First-principles data

Calculations on the removal of one surface atom as SiCl(g) on Si(100)-(2×1), with one H on each dimer atom, after replacing 6.8 H per nm² by Cl (1.18 nm² cell) with rev-vdW-DF2//r2SCAN+rVV10 (remark: not checked against measurements; an upper bound) yield an energy cost of removal at the easiest site found, with any ligands abstracted from the surface of 5.73 eV.